compound	space group	method	energy above the convex hull [meV/atom]	atomisation energy per atom [eV/atom]	crystallographic density Dx [g cm⁻³]	measured
SrY2O4	Cmcm	r²SCAN	32	6.65	5.26	SrY2O4 (Pnma): density = 5.28 g/cm³ (ceramic, 298 K, bulk density of sintered sample, 98.8% dense)